With N12-SX, we obtain for a neutral vacancy on the oxygen sublattice in rhombohedral La2FeZnO6 (No. 148) (40-atom host supercell) (remark: doubtful: the run may have ended in a false, metastable or unconverged electronic or spin state) a net spin magnetization integrated over the cell of 8 Bohr magnetons and a largest atomic spin magnetic moment of 3.020 Bohr magnetons.

With HSE06, we obtain for a neutral Sb vacancy (site 2 of 2) in CsRbLi4Sb2 (Pmm2) (32-atom cell) (remark: doubtful) a net spin magnetization integrated over the cell of 1 Bohr magnetons.

With r2SCAN, we obtain for a barium substitutional on lanthanum (site 2 of 2) in triclinic La2W2O9 (substitution level 1/4) a net spin magnetization integrated over the cell of 1 Bohr magnetons and a largest atomic spin magnetic moment of 0.532 Bohr magnetons.

Calculations on Sb substituting for S (site 5 of 5) in Mg3Zn5S5Te3 (P3m1) (1 in 15) with rVV10 (remark: doubtful: the moment doesn't fit the electron count, so bands are partly filled on this k-mesh) yield a net spin magnetization integrated over the cell of 0.688 Bohr magnetons and a largest atomic spin magnetic moment of 0.114 Bohr magnetons.

Calculations on a neutral F interstitial in CuGaSiO4 (I212121) (28-atom cell) with r2SCAN+rVV10 yield a net spin magnetization integrated over the cell of 1 Bohr magnetons and a largest atomic spin magnetic moment of 0.353 Bohr magnetons.

With PBEsol, we obtain for a neutral Cr vacancy (6-fold site) in Cr3AgO8 (P-1) (36-atom cell) (remark: doubtful: it relaxed to a cell whose proportions differ from the given one's by over 8%) a net spin magnetization integrated over the cell of 3 Bohr magnetons and a largest atomic spin magnetic moment of 1.435 Bohr magnetons.

Calculations on a nickel substitutional on aluminum in tetragonal CuAlTe2 (copper aluminum telluride) (No. 122) (dopant: Ni, 10%) with vdW-DF-C09 (remark: doubtful: the moment doesn't fit the electron count, so bands are partly filled on this k-mesh) yield a net spin magnetization integrated over the cell of 2.177 Bohr magnetons and a largest atomic spin magnetic moment of 0.958 Bohr magnetons.

With r2SCAN, we obtain for a neutral vacancy on the bromine sublattice (2-fold site) in rhombohedral KBr3 (potassium tribromide) (No. 166) (32-atom host supercell) a net spin magnetization integrated over the cell of 0.964 Bohr magnetons and a largest atomic spin magnetic moment of 0.296 Bohr magnetons.

With r2SCAN+D3(BJ)-ATM, we obtain for a titanium substitutional on gallium in beta-gallium(II) selenide (No. 194) (substitution level 1/16) a net spin magnetization integrated over the cell of 1 Bohr magnetons and a largest atomic spin magnetic moment of 0.786 Bohr magnetons.

Calculations on a neutral vacancy on the germanium sublattice (next to 1 Ge, 1 Si and 2 Sn) in monoclinic SnGe5Si8 (No. 8) (42-atom host supercell) with PBEsol (remark: doubtful) yield a net spin magnetization integrated over the cell of 0.168 Bohr magnetons and a largest atomic spin magnetic moment of 0.028 Bohr magnetons.

With PBEsol, we obtain for a tungsten substitutional on bismuth in eulytite (bismuth orthosilicate) (substitution level 1/8) a net spin magnetization integrated over the cell of 3 Bohr magnetons.

Calculations on a molybdenum substitutional on copper in cubic CuBC4N4 (copper(I) tetracyanoborate) (No. 215) (substitution level 1/4) with r2SCAN yield a net spin magnetization integrated over the cell of 1 Bohr magnetons and a largest atomic spin magnetic moment of 0.236 Bohr magnetons.

Calculations on a tungsten substitutional on tantalum in tetragonal LiCu2TaSe4 (No. 111) (substitution level 1/4) with PBEsol+SOC yield a net spin magnetization integrated over the cell of 0.935 Bohr magnetons, a largest atomic spin magnetic moment of 0.490 Bohr magnetons and a maximum absolute local orbital moment of 0.022 Bohr magnetons.

With PBEsol, we obtain for a manganese substitutional on arsenic in rhombohedral arsenic(III) telluride (substitution level 1/14) a net spin magnetization integrated over the cell of 4 Bohr magnetons and a largest atomic spin magnetic moment of 4.051 Bohr magnetons.

Calculations on a neutral vacancy on the antimony sublattice in monoclinic ScSbO4 (No. 14) (24-atom host supercell) with AM05 (remark: doubtful: the moment doesn't fit the electron count, so bands are partly filled on this k-mesh) yield a net spin magnetization integrated over the cell of 3.828 Bohr magnetons and a largest atomic spin magnetic moment of 0.922 Bohr magnetons.

With PBEsol+SOC, we obtain for a copper substitutional on molybdenum in trigonal ZrMo2O8 (zirconium(IV) molybdate) (No. 164) (dopant: Cu, 25%) (remark: doubtful: the moment doesn't fit the electron count, so bands are partly filled on this k-mesh) a net spin magnetization integrated over the cell of 3.22 Bohr magnetons, a largest atomic spin magnetic moment of 0.824 Bohr magnetons and a maximum absolute local orbital moment of 0.063 Bohr magnetons.

With EV93, we obtain for a niobium substitutional on germanium in orthorhombic Fr2GeP2 (No. 72) (dopant: Nb, 10%) a net spin magnetization integrated over the cell of 1.012 Bohr magnetons and a largest atomic spin magnetic moment of 0.590 Bohr magnetons.

Calculations on Bi substituting for Ge (4-fold site) in Sn2Ge3SiN8 (Imm2) (1 in 6) with HSE06 (remark: doubtful) yield a net spin magnetization integrated over the cell of 0.000 Bohr magnetons and a largest atomic spin magnetic moment of 0.000 Bohr magnetons.

With optB88-vdW, we obtain for Zr substituting for Mg in Mg2Si (Fm-3m) (6.25% Zr) (remark: doubtful: the moment doesn't fit the electron count, so bands are partly filled on this k-mesh) a net spin magnetization integrated over the cell of 1.183 Bohr magnetons and a largest atomic spin magnetic moment of 0.315 Bohr magnetons.

Calculations on a hafnium substitutional on calcium (site 2 of 2) in two-layer pseudowollastonite (monocalcium silicate) (substitution level 1/6) with r2SCAN yield a net spin magnetization integrated over the cell of 2 Bohr magnetons.

With PBEsol, we obtain for an iridium substitutional on gallium in ZB gallium(III) arsenide (substitution level 1/16) (remark: doubtful: the moment doesn't fit the electron count, so bands are partly filled on this k-mesh) a net spin magnetization integrated over the cell of 0.666 Bohr magnetons and a largest atomic spin magnetic moment of 0.211 Bohr magnetons.

With r2SCAN, we obtain for a carbon substitutional on selenium (site 2 of 3) in wurtzite-stannite Cu2CdSiSe4 (substitution level 1/16) (remark: doubtful) a net spin magnetization integrated over the cell of 0.023 Bohr magnetons.

Calculations on a cobalt substitutional on silver in monoclinic Ag2CdSnS3Se (No. 8) (substitution level 1/8) with r2SCAN+rVV10 (remark: doubtful: the moment doesn't fit the electron count, so bands are partly filled on this k-mesh) yield a net spin magnetization integrated over the cell of 2.167 Bohr magnetons and a largest atomic spin magnetic moment of 1.964 Bohr magnetons.

With r2SCAN, we obtain for a neutral vacancy on the rubidium sublattice in trigonal Rb2KAt3 (No. 164) (24-atom host supercell) a net spin magnetization integrated over the cell of 0.976 Bohr magnetons and a largest atomic spin magnetic moment of 0.127 Bohr magnetons.